Simulation summary

Q: What does r2SCAN give for the (0001) surface of Lu5Pb3 (space group P63/mcm)?
A: The E_vac − EF is 2.84 eV.

Q: What does r2SCAN+rVV10 give for a (100)-oriented surface of CuAsTe (space group Pnma)?
A: The E_vac − EF is 4.46 eV.

Q: What does r2SCAN give for a (110)-oriented surface of full-Heusler Co2TiSi?
A: The E_vac − EF is 4.37 eV.

Task: estimate the r2SCAN result for a (211)-oriented surface of V5Ge2B (space group I4/mcm).
Answer: E_vac − EF 3.67 eV

Task: estimate the r2SCAN result for a (110)-oriented surface of HoIrSi2 (space group Cmcm).
Answer: E_vac − EF 3.46 eV

Task: estimate the r2SCAN result for a (130)-oriented surface of Dy3CuO (space group Cmcm).
Answer: E_vac − EF 3.07 eV

Q: What does r2SCAN+rVV10 give for a (-321)-oriented surface of Ta3Ni7 (space group P-1) (NSP calculation)?
A: The E_vac − EF is 4.83 eV.

Q: What does r2SCAN give for a (10-11)-oriented surface of ScHfN2 (space group P63/mmc)?
A: The E_vac − EF is 3.21 eV.

Task: estimate the r2SCAN result for a (111)-oriented surface of YCu4Si2 (space group Cmmm).
Answer: E_vac − EF 4.14 eV

Task: estimate the r2SCAN result for a (110)-oriented surface of Sr2PtZn3 (space group Fmmm).
Answer: E_vac − EF 3.06 eV

Q: What does r2SCAN give for the (111) surface of fcc La (space group Fm-3m)?
A: The E_vac − EF is 3.23 eV.
Experimentally, La (P63/mmc) has a work function of 3.3 eV (thermal work function).

Task: estimate the r2SCAN result for the (21-30) surface of BiInO2 (space group P63/mmc).
Answer: E_vac − EF 3.79 eV

Task: estimate the r2SCAN result for a (230)-oriented surface of Sc11Cu4Al9 (space group Cmmm).
Answer: E_vac − EF 3.98 eV

Task: estimate the r2SCAN result for a (116)-oriented surface of HfNi2Si3 (space group I4/mmm) (NSP calculation).
Answer: E_vac − EF 4.61 eV

Task: estimate the r2SCAN result for the (101) surface of SrMgZnSn2 (space group P4/nmm).
Answer: E_vac − EF 3.05 eV

Task: estimate the r2SCAN result for a (201)-oriented surface of Hf2Mo2C3 (space group C2/m).
Answer: E_vac − EF 3.89 eV